Computed values

Compound; System; Method; Remark; Result
amorphous In-Zn-O with In:Zn = 2:1; "Zn atom (neighbours O at 1.96, 2.04, 2.06, 2.11 and 2.11 Å; nearest metal In at 2.98 Å; 4.32 Å from the defect) at an O vacancy holding two H (charge +1; as two H on metals; the missing O was bonded to 2 In and 2 Zn; nearest metals Zn at 2.1 Å, In at 2.3 Å, In at 2.5 Å, In at 3.0 Å and Zn at 3.3 Å)"; HSE06 on r2SCAN geometries; "a learned potential made the glass; the structure isn't a minimum in HSE06; this form is never the stable one in HSE06"; "s-orbital spin population in the atom's PAW sphere 0.000 electrons; p-projected spin density integrated over the atomic PAW sphere 0.000 electrons; atomic d spin population ρd within the PAW radius 0.001 electrons"
gaseous Mo(CO)4(CNMe)⁻; doublet, anion of: tetracarbonyl(methyl isocyanide)molybdenum; ωB97X-D3(BJ); -; ZPE 2.163 eV
AlN; Al_N center, charge +3, spin 1/2, about C1 symmetry, nucleus: Al with 2 N at 2.00 to 2.08 Å and 4 Al at 2.31 to 2.61 Å, part of the defect and with the most spin; hybrid DFT (HSE06); this charge is never the stable one; "²⁷Al CQ 16.0 MHz; η 0.28; N↑ − N↓ in the atom's Voronoi cell 0.345 electrons; s-orbital spin population in the atom's PAW sphere 0.017 electrons; p-projected spin magnetization within the atom's PAW sphere 0.137 electrons; Nd↑ − Nd↓ in the atom's PAW sphere 0.011 electrons"
subsurface fluorine occupying an interstitial position in Si-terminated NiSi₂(111); 2.0 F atoms/nm², most stable site up to 2.58 Å deep; rev-vdW-DF2; this method missed its lab check on pure metals; "solution energy E_sol of F relative to HF(g) − ½ H₂(g) (E_sol < 0 exothermic) 1.95 eV; energy difference ΔE with respect to F at the surface adsorption site 3.48 eV"